Simulation summary

compound & case & functional & remark & initial-state O 1s binding-energy shift (relative to its element's mean in the defect-free film) [eV] & initial-state O 1s binding-energy shift (relative to the same atom without the defect) [eV] \\
\hline
underdense amorphous InGaZnO4 of density 5.24 g/cm³ & O atom (bonded to 1 In, 1 Ga and 1 Zn; 2.99 Å from the defect) at an O vacancy (charge +2; the missing O was bonded to 2 In, 1 Ga and 1 Zn; nearest metals Zn at 1.9 Å, Ga at 2.0 Å, In at 2.3 Å, In at 3.1 Å and In at 3.6 Å) & r²SCAN & not checked against measurements; a learned potential made the glass; includes a lasting rearrangement of the glass; without the cell's charged background, about 0.2 eV higher per unit of positive charge; with the core hole its sign may differ & 0.48 & 0.22 \\